DFT results

## Pd2RhSc4 (Cmmm, no. 65)
r2SCAN meta-GGA results
mean Bader effective charge Q_B of Sc: 1.51 e
mean Bader effective charge Q_B of Rh: -2.16 e
mean Bader effective charge Q_B of Pd: -1.93 e

## PuSr2KO5 (Immm, no. 71)
r²SCAN+U results
mean Bader effective charge Q_B of K: 0.86 e
mean Bader effective charge Q_B of Sr: 1.59 e
mean Bader effective charge Q_B of Pu: 2.54 e
mean Bader effective charge Q_B of O: -1.31 e

## ZrNbO4 (Cmmm)
r2SCAN meta-GGA results
mean Bader effective charge Q_B of Zr: 2.69 e
mean Bader effective charge Q_B of Nb: 2.56 e
mean Bader effective charge Q_B of O: -1.31 e

## PdAgSe4 (P2/m, no. 10)
r2SCAN meta-GGA results
mean Bader effective charge Q_B of Ag: 0.39 e
mean Bader effective charge Q_B of Pd: 0.28 e
mean Bader effective charge Q_B of Se: -0.17 e

## RbLa(SO4)2 (P2/c)
r2SCAN meta-GGA results
mean Bader effective charge Q_B of Rb: 0.92 e
mean Bader effective charge Q_B of La: 2.33 e
mean Bader effective charge Q_B of S: 4.07 e
mean Bader effective charge Q_B of O: -1.42 e

## Al5Zn3Sr2 (Ibam, no. 72)
r2SCAN meta-GGA results
mean Bader effective charge Q_B of Sr: 1.33 e
mean Bader effective charge Q_B of Zn: -1.22 e
mean Bader effective charge Q_B of Al: 0.20 e

## Ta2ScBa3O9 (P-3m1, no. 164)
r2SCAN meta-GGA results
mean Bader effective charge Q_B of Ba: 1.57 e
mean Bader effective charge Q_B of Sc: 2.04 e
mean Bader effective charge Q_B of Ta: 2.81 e
mean Bader effective charge Q_B of O: -1.37 e

## CsAt2 (I4/mmm, no. 139)
r²SCAN+rVV10 results
mean Bader effective charge Q_B of Cs: 0.80 e
mean Bader effective charge Q_B of At: -0.40 e

## RhFe4 (R-3m, no. 166)
r2SCAN meta-GGA results
mean Bader effective charge Q_B of Fe: 0.22 e
mean Bader effective charge Q_B of Rh: -0.88 e

## double perovskite IrMgCa2O6
r2SCAN meta-GGA results
mean Bader effective charge Q_B of Ca: 1.61 e
mean Bader effective charge Q_B of Mg: 1.76 e
mean Bader effective charge Q_B of Ir: 2.27 e
mean Bader effective charge Q_B of O: -1.21 e

## Cs3SbF8 (P63mc, no. 186)
r2SCAN meta-GGA results
mean Bader effective charge Q_B of Cs: 0.93 e
mean Bader effective charge Q_B of Sb: 3.37 e
mean Bader effective charge Q_B of F: -0.77 e

## Ga3Zn4Sr2Ge (P-4m2, no. 115)
r2SCAN meta-GGA results
mean Bader effective charge Q_B of Sr: 1.37 e
mean Bader effective charge Q_B of Zn: -0.21 e
mean Bader effective charge Q_B of Ga: -0.44 e
mean Bader effective charge Q_B of Ge: -0.60 e

## AlGaCo2Fe2V2 (P-4m2, no. 115)
r2SCAN meta-GGA results
mean Bader effective charge Q_B of V: 0.97 e
mean Bader effective charge Q_B of Fe: -0.86 e
mean Bader effective charge Q_B of Co: -0.98 e
mean Bader effective charge Q_B of Ga: -0.04 e
mean Bader effective charge Q_B of Al: 1.80 e

## TiAmO3Cl (C2/m, no. 12)
r2SCAN meta-GGA results
mean Bader effective charge Q_B of Am: 2.10 e
mean Bader effective charge Q_B of Ti: 2.34 e
mean Bader effective charge Q_B of O: -1.23 e
mean Bader effective charge Q_B of Cl: -0.74 e

## AuTlS2 (P4/mbm, no. 127)
r²SCAN+rVV10 results
mean Bader effective charge Q_B of Tl: 0.64 e
mean Bader effective charge Q_B of Au: 0.37 e
mean Bader effective charge Q_B of S: -0.50 e

## Mo5Ge3C (P63/mcm, no. 193)
r2SCAN meta-GGA results
mean Bader effective charge Q_B of Mo: 0.62 e
mean Bader effective charge Q_B of Ge: -0.59 e
mean Bader effective charge Q_B of C: -1.35 e